0.25 ML O(hcp)/Ru(0001)-(2×2), C atom (bonded to 3 H and N; one of 10 alike) of intact adsorbed Ta(NMe2)5, coverage 0.99 per nm² | r²SCAN+rVV10 | shortest bond length C-H: 1.09 Å | longest bond length C-H: 1.10 Å | bond length C-N: 1.46 Å | height above the adsorbate-free surface's top heavy atom: 3.3 Å
adsorbate-free Ir(111), C atom (bonded to 3 H and Al, and to Ir of the surface) of intact adsorbed AlMe2Cl, coverage 0.98 per nm² | r²SCAN+rVV10 (remark: partly dissociated, with a bond stretched by over 18%) | shortest bond length C-H: 1.09 Å | longest bond length C-H: 1.11 Å | bond length C-Al: 2.30 Å | bond length C-Ir (to the surface): 2.17 Å | height above the adsorbate-free surface's top heavy atom: 2.3 Å
clean m-ZrO2(-111), C atom (bonded to 3 H and N; one of 5 alike) of intact adsorbed HfCp(NMe2)3, coverage 0.75 per nm² | r²SCAN+rVV10 | shortest bond length C-H: 1.08 Å | longest bond length C-H: 1.10 Å | bond length C-N: 1.47 Å | height above the adsorbate-free surface's top heavy atom: 1.9 Å
silicon (100) surface in the 2×1 reconstruction with one hydrogen atom bonded to each dimer atom, C atom (in C4H9O; bonded to 2 H and 2 C; one of 2 alike) of reacted butanal (turned into C4H9O (with H from the slab, on Si)), coverage 0.85 per nm² | r²SCAN+rVV10 (remark: other products may be lower) | shortest bond length C-H: 1.09 Å | longest bond length C-H: 1.10 Å | bond length C-C: 1.52 Å | height above the adsorbate-free surface's top heavy atom: 2.7 Å